monoclinic hafnium dioxide (space group P2_1/c, #14), Sc replacing Hf complexed with Cu at an interstitial site, M_tot = 0 μ_B at q = +2, M_tot = 1 μ_B at q = +1 | HSE06 | mass-weighted displacement ΔQ between charge states +2 and +1: 1.94 amu^½ Å | maximum atomic displacement between charge states +2 and +1: 0.11 angstrom
α-aluminium oxide, Re replacing Al, M_tot = 0 μ_B at q = +4, M_tot = 1 μ_B at q = +3 | DD-r2SCAN (remark: an unsure charge correction) | mass-weighted displacement ΔQ between charge states +4 and +3: 1.25 amu^½ Å | maximum atomic displacement between charge states +4 and +3: 0.12 angstrom